Simulation summary

Compound & Symmetry & System & Theory & Remark & Result \\
\hline
wurtzite AlN & P63mc & C on N's site next to Li on Al's site, in its lowest form at each charge & HSE06 & not checked against measurements & lowest principal value of the elastic dipole (positive if it expands the crystal) (charge -2, Fermi level at the valence band top) -6.2 eV; middle principal value of the elastic dipole (positive if it expands the crystal) (charge -2, Fermi level at the valence band top) 20.2 eV; highest principal value of the elastic dipole (positive if it expands the crystal) (charge -2, Fermi level at the valence band top) 20.2 eV \\
monoclinic gallium oxide & - & defect pair of a C-for-O substitution and Li in an interstitial position, lowest formation energy configuration for each q & r2SCAN & not checked against measurements & lowest principal value of the elastic dipole (positive if it expands the crystal) (charge +1, Fermi level at the valence band top) -2.9 eV; middle principal value of the elastic dipole (positive if it expands the crystal) (charge +1, Fermi level at the valence band top) 14.4 eV; highest principal value of the elastic dipole (positive if it expands the crystal) (charge +1, Fermi level at the valence band top) 20.0 eV \\
alpha-quartz silica & P3$_{2}$21 & N-for-O substitution, lowest formation energy configuration for each q & r2SCAN & the supercell may bias an open shell's anisotropy; not checked against measurements & lowest principal value of the elastic dipole (positive if it expands the crystal) (charge +1, Fermi level at the valence band top) -0.7 eV; middle principal value of the elastic dipole (positive if it expands the crystal) (charge +1, Fermi level at the valence band top) 1.5 eV; highest principal value of the elastic dipole (positive if it expands the crystal) (charge +1, Fermi level at the valence band top) 1.9 eV \\
sapphire (alumina) & - & defect pair of a N-for-O substitution and Cu in an interstitial position, lowest formation energy configuration for each q & r2SCAN & not checked against measurements & lowest principal value of the elastic dipole (positive if it expands the crystal) (charge 0) 16.2 eV; middle principal value of the elastic dipole (positive if it expands the crystal) (charge 0) 18.3 eV; highest principal value of the elastic dipole (positive if it expands the crystal) (charge 0) 25.7 eV \\
C & Fd-3m & N on C's site next to N on C's site, in its lowest form at each charge & HSE06 & - & lowest principal value of the elastic dipole (positive if it expands the crystal) (charge 0) -8.3 eV; middle principal value of the elastic dipole (positive if it expands the crystal) (charge 0) -8.3 eV; highest principal value of the elastic dipole (positive if it expands the crystal) (charge 0) 28.3 eV \\
beta-silicon nitride & - & Pt in an interstitial position, lowest formation energy configuration for each q & DD-r2SCAN & not checked against measurements & lowest principal value of the elastic dipole (positive if it expands the crystal) (charge -2, Fermi level at the valence band top) 4.6 eV; middle principal value of the elastic dipole (positive if it expands the crystal) (charge -2, Fermi level at the valence band top) 4.6 eV; highest principal value of the elastic dipole (positive if it expands the crystal) (charge -2, Fermi level at the valence band top) 13.7 eV \\
4H-SiC & P63mc & O on C's site next to interstitial O, in its lowest form at each charge & DD-r2SCAN & not checked against measurements & lowest principal value of the elastic dipole (positive if it expands the crystal) (charge +2, Fermi level at the valence band top) -10.5 eV; middle principal value of the elastic dipole (positive if it expands the crystal) (charge +2, Fermi level at the valence band top) 7.1 eV; highest principal value of the elastic dipole (positive if it expands the crystal) (charge +2, Fermi level at the valence band top) 41.0 eV \\
o-hafnium oxide & Pca2$_{1}$ & defect pair of a C-for-O substitution and a C-for-O substitution, lowest formation energy configuration for each q & HSE06 & the supercell may bias an open shell's anisotropy; not checked against measurements & lowest principal value of the elastic dipole (positive if it expands the crystal) (charge +1, Fermi level at the valence band top) -3.0 eV; middle principal value of the elastic dipole (positive if it expands the crystal) (charge +1, Fermi level at the valence band top) 11.1 eV; highest principal value of the elastic dipole (positive if it expands the crystal) (charge +1, Fermi level at the valence band top) 23.2 eV \\
wurtzite GaN & P63mc & B on Ga's site next to B on Ga's site, in its lowest form at each charge & HSE06 & the pair may not be bound; not checked against measurements & lowest principal value of the elastic dipole (positive if it expands the crystal) (charge 0) -33.7 eV; middle principal value of the elastic dipole (positive if it expands the crystal) (charge 0) -32.9 eV; highest principal value of the elastic dipole (positive if it expands the crystal) (charge 0) -31.7 eV \\
c-indium oxide & - & Na-for-In substitution, lowest formation energy configuration for each q & DD-r2SCAN & not checked against measurements & lowest principal value of the elastic dipole (positive if it expands the crystal) (charge 0) -4.3 eV; middle principal value of the elastic dipole (positive if it expands the crystal) (charge 0) 3.1 eV; highest principal value of the elastic dipole (positive if it expands the crystal) (charge 0) 8.9 eV \\
boron nitride & F-43m & defect pair of a B monovacancy and H in an interstitial position, lowest formation energy configuration for each q & DD-r2SCAN & not checked against measurements & lowest principal value of the elastic dipole (positive if it expands the crystal) (charge -1, Fermi level at the valence band top) 3.0 eV; middle principal value of the elastic dipole (positive if it expands the crystal) (charge -1, Fermi level at the valence band top) 5.6 eV; highest principal value of the elastic dipole (positive if it expands the crystal) (charge -1, Fermi level at the valence band top) 10.0 eV \\
c-silicon & - & defect pair of a substitutional Sb dopant and H in an interstitial position, lowest formation energy configuration for each q & r2SCAN & the pair may not be bound & lowest principal value of the elastic dipole (positive if it expands the crystal) (charge +2, Fermi level at the valence band top) 11.4 eV; middle principal value of the elastic dipole (positive if it expands the crystal) (charge +2, Fermi level at the valence band top) 11.6 eV; highest principal value of the elastic dipole (positive if it expands the crystal) (charge +2, Fermi level at the valence band top) 15.8 eV \\
InGaZnO4 & P2/m & Pt on Ga's site, with its cations ordered, in its lowest form at each charge & DD-r2SCAN & not checked against measurements & lowest principal value of the elastic dipole (positive if it expands the crystal) (charge +1, Fermi level at the valence band top) 2.1 eV; middle principal value of the elastic dipole (positive if it expands the crystal) (charge +1, Fermi level at the valence band top) 9.6 eV; highest principal value of the elastic dipole (positive if it expands the crystal) (charge +1, Fermi level at the valence band top) 12.2 eV \\
monoclinic zirconia & P2$_{1}$/c & defect pair of a Ge-for-Zr substitution and an O self-interstitial, lowest formation energy configuration for each q & r2SCAN & the supercell may bias an open shell's anisotropy; not checked against measurements & lowest principal value of the elastic dipole (positive if it expands the crystal) (charge +1, Fermi level at the valence band top) -5.8 eV; middle principal value of the elastic dipole (positive if it expands the crystal) (charge +1, Fermi level at the valence band top) 1.8 eV; highest principal value of the elastic dipole (positive if it expands the crystal) (charge +1, Fermi level at the valence band top) 9.9 eV \\
face-centered cubic rhodium & - & Au–vacancy pair, at the lowest point of the migration energy curve & PBEsol & this method missed its lab check & lowest principal value of the elastic dipole (positive if it expands the crystal) -3.7 eV; middle principal value of the elastic dipole (positive if it expands the crystal) -2.7 eV; highest principal value of the elastic dipole (positive if it expands the crystal) -2.1 eV \\
hexagonal lanthanum oxide & - & O self-interstitial, lowest formation energy configuration for each q & r2SCAN & not checked against measurements & lowest principal value of the elastic dipole (positive if it expands the crystal) (charge 0) 6.2 eV; middle principal value of the elastic dipole (positive if it expands the crystal) (charge 0) 11.3 eV; highest principal value of the elastic dipole (positive if it expands the crystal) (charge 0) 15.0 eV \\
C-type yttrium oxide & - & oxygen–yttrium divacancy, lowest formation energy configuration for each q & r2SCAN & the supercell may bias an open shell's anisotropy; not checked against measurements & lowest principal value of the elastic dipole (positive if it expands the crystal) (charge -2, Fermi level at the valence band top) 4.9 eV; middle principal value of the elastic dipole (positive if it expands the crystal) (charge -2, Fermi level at the valence band top) 7.1 eV; highest principal value of the elastic dipole (positive if it expands the crystal) (charge -2, Fermi level at the valence band top) 14.9 eV \\
θ-TaN & P-6m2 & In on Ta's site next to a vacancy of Ta, in the lowest form on its migration path & r2SCAN & a rival form or path lies close; not checked against measurements & lowest principal value of the elastic dipole (positive if it expands the crystal) -13.3 eV; middle principal value of the elastic dipole (positive if it expands the crystal) 5.4 eV; highest principal value of the elastic dipole (positive if it expands the crystal) 7.7 eV \\
cubic Sc2O3 & Ia-3 & vacancy of O, in its lowest form at each charge & r2SCAN & not checked against measurements & lowest principal value of the elastic dipole (positive if it expands the crystal) (charge 0) -0.3 eV; middle principal value of the elastic dipole (positive if it expands the crystal) (charge 0) 0.0 eV; highest principal value of the elastic dipole (positive if it expands the crystal) (charge 0) 1.1 eV \\
zinc-blende SiGe & - & defect pair of a Ge monovacancy and F in an interstitial position, atomically ordered alloy, global-minimum geometry for each charge state q & DD-r2SCAN & the spin is unsure; not checked against measurements & lowest principal value of the elastic dipole (positive if it expands the crystal) (charge -1, Fermi level at the valence band top) -4.6 eV; middle principal value of the elastic dipole (positive if it expands the crystal) (charge -1, Fermi level at the valence band top) -4.4 eV; highest principal value of the elastic dipole (positive if it expands the crystal) (charge -1, Fermi level at the valence band top) 5.8 eV \\
zincite (zinc oxide) & - & defect pair of a F-for-O substitution and a Na-for-Zn substitution, lowest formation energy configuration for each q & r2SCAN & not checked against measurements & lowest principal value of the elastic dipole (positive if it expands the crystal) (charge 0) 6.2 eV; middle principal value of the elastic dipole (positive if it expands the crystal) (charge 0) 7.3 eV; highest principal value of the elastic dipole (positive if it expands the crystal) (charge 0) 7.9 eV \\